First-principles data

[rev-vdW-DF2] HCOOH* → HCO* + OH* on Rh(100): d(C–O) at the transition state for the bond being cleaved = 1.61 angstrom, magnitude of the TS imaginary frequency with the slab atoms held fixed = 41 cm⁻¹, transition-state net Bader charge of the adsorbate = -0.51 e, ZPE difference between transition state and initial state = -0.05 eV
[DFT (r2SCAN)] a-InGaO (In:Ga = 1:2), Ga atom (bonded to 4 O; 2.99 Å from the defect) at interstitial H (charge +1; as a hydroxyl; nearest metals Ga at 2.3 Å, Ga at 2.4 Å, In at 2.8 Å, Ga at 3.0 Å and Ga at 3.0 Å) (remark: not checked against measurements; a learned potential made the glass; without the cell's charged background, about 0.2 eV higher per unit of positive charge; with the core hole its sign may differ): initial-state gallium 1s core-electron binding energy minus its mean value in the film without defects = 0.21 eV, Ga 1s binding energy shift in the initial-state approximation, relative to the same atom without the defect = 0.05 eV
[DFT (r2SCAN)] wurtzite aluminium nitride, Ca_Al–Hᵢ complex, charge 0, Cs symmetry, atom: the defect's H, with 1 N as neighbours: H···N distance to the nearest acceptor that the N–H bond points toward = 2.11 angstrom, D···A distance (N–H···N, nearest acceptor faced by the bond) = 2.79 angstrom, N-H···N angle to the nearest acceptor that the N-H bond points toward = 122 deg
[PBEsol on HSE06 geometries] rutile TiO2 (P42/mnm), Tc on Ti's site, charge -2, spin 3/2, about Cs symmetry, nucleus: Ti with 6 O at 2.00 to 2.03 Å, 3.58 Å from the atom with the most spin (remark: hardly checked against measurements for such a metal; this charge is never the stable one; much of the isotropic part may be the PAW potential's error; the orbital term is left out, and may be large): ⁴⁷Ti isotropic hyperfine coupling constant = 3.90 MHz
[DD-RSH-CAM] MgZnO₂ (Pmc2₁), Coᵢ defect, ordered phase of the alloy (remark: a lower state may be missing; a further charge may be stable; this method missed its lab check): upper limit of the stable charge-state range = 3 e, q_min (lowest stable charge state) = 0.00 e
[rev-vdW-DF2] gaseous Sn(C7H5O2)2(Me)2 (C7H5O2 has SMILES O=c1cccccc1[O-]), from the crystal, s.g. P21/c, 4 f.u./primitive cell: net dipole moment = 3.71 D, lowest harmonic frequency ω_min = 16 cm⁻¹, average Sn–O bond length = 2.213 angstrom, average Sn–C bond length = 2.163 angstrom
[LAK on r2SCAN geometries] a-GaZnO (Ga:Zn = 2:1), Zn atom (neighbours O at 1.98, 2.00 and 2.01 Å; H at 1.63 Å; nearest metal Ga at 2.77 Å; 1.63 Å from the defect) at interstitial H (charge -1; as H on metal; nearest metals Zn at 1.6 Å, Ga at 1.8 Å, Ga at 2.9 Å, Zn at 3.1 Å and Zn at 3.2 Å) (remark: such values missed their lab check; a learned potential made the glass; usually not the lowest form at this charge): C_Q(⁶⁷Zn) = 18.4 MHz, ηQ = 0.76
[binary-encounter-Bethe (BEB) theory on G0W0 levels//ωB97X-D3(BJ)] gaseous RuCl3Br, name: bromotrichlororuthenium (remark: not checked against measurements; a ground state's spin is unsure): total electron impact ionisation cross-section at 10 eV = 0.0513 Å², total electron impact ionisation cross-section at 12 eV = 0.633 Å², total electron impact ionisation cross-section at 15 eV = 3.18 Å², total electron impact ionisation cross-section at 20 eV = 8.09 Å², total electron impact ionisation cross-section at 30 eV = 14.2 Å², total electron impact ionisation cross-section at 50 eV = 18.9 Å²